{"formula": "B solute at a symmetric Σ11 (332)/[11̄0] tilt boundary in BCC Mo", "case": "boundary loaded with 1.07 solute atoms per nm²", "xc": "GGA-PBEsol", "remark": "the same calculation in r2SCAN missed its lab check", "ΔE_seg of the lowest-energy segregation site vs. the most stable bulk Mo site (negative = favourable) [eV]": -2.30}